Task: estimate the DFT (r2SCAN) result for SrY3Pt2As4 (R3m) (element: As).
Answer: average screening contribution to the As 3d5/2 shift 0.10 eV